| crystal | case | method | remark | segregation energy from an interstitial site in bulk Ir (negative if bound) (most stable site) [eV] |
|---|---|---|---|---|
| B segregated at the Σ5 (210)[001] symmetric tilt grain boundary in fcc Ir | solute coverage of one atom per 0.83 nm² | r²SCAN | this method missed its lab check | -1.85 |